DFT-HSE06 run on RuC₂ (space group Pmmn) finished: calculated energy gap = 0.00 eV
sX-LDA run on Te₂As₂S, 2D form, two layers, turned 180°, Te over S finished: calculated energy gap = 1.00 eV
DFT-r2SCAN run on MoWCoNi (space group P4/mmm), 2 + 2 superlattice finished: calculated energy gap = 0.00 eV
DFT-PBEsol run on Ir₂Ti (space group C2/m) finished: calculated energy gap = 0.00 eV
DFT-HSE06 run on BiNbO₄ (bismuth orthoniobate) (space group P2/c) finished: calculated energy gap = 3.34 eV [experimental value: BiNbO4 (phase not stated): band gap = 2.6 eV]
r2SCAN+D3(BJ) run on NbSeS (space group R3m), 1 + 1 superlattice finished: calculated energy gap = 0.00 eV
HSE06+D3 run on IrTeF (space group P3m1) finished: calculated energy gap = 1.54 eV
DFT-HSE06 run on BiSr₂Br (space group R3̄m) finished: calculated energy gap = 1.19 eV
DFT-HSE06 run on Cu₅RhMoTa (space group Cm), 2 + 2 superlattice finished: calculated energy gap = 0.00 eV
r2SCAN+D3(BJ) run on CuBaSb (space group P6₃/mmc) finished: calculated energy gap = 0.00 eV
DD-RSH-CAM run on Pb2H2O2ClBr (space group P3m1) finished: calculated energy gap = 4.87 eV
DFT-HSE06 run on Sb2As5P5 (space group Pc), 2 + 2 superlattice finished: calculated energy gap = 0.00 eV